Simulation summary

Q: What does DFT (PBEsol) give for Co1 Gd1 Ni4 in #65?
A: The average DOS within approximately ±0.2 eV of the Fermi level is 1.201 states/eV per atom, the spin polarisation near the Fermi level is -53.14 % and the maximum local spin moment is 6.718 μ_B.

Q: What does DFT-LDA give for Au1 Ga1 S1 Se1 in #156 (on the lattice of AuAlSSe)?
A: The average DOS within approximately ±0.2 eV of the Fermi level is 0.213 states/eV per atom and the Fermi velocity averaged over the Fermi surface is 3.040 10⁵ m/s.

Q: What does DFT (PBE) give for ordered W$_{0.5}$Mo$_{0.5}$Si$_{2}$ in #12 (+2.25% biaxial strain in the (001) plane, other dimensions held)?
A: The average DOS within approximately ±0.2 eV of the Fermi level is 0.114 states/eV per atom, the E$_{strained}$ − E$_{unstrained}$ is 21.87 meV atom⁻¹ and the ⟨σ$_{∥}$⟩ (tension positive) is 10.87 GPa.

Q: What does TPSS give for Al2 Cd1 Cu1 in #164?
A: The average DOS within approximately ±0.2 eV of the Fermi level is 0.333 states/eV per atom and the Fermi velocity averaged over the Fermi surface is 10.19 10⁵ m/s.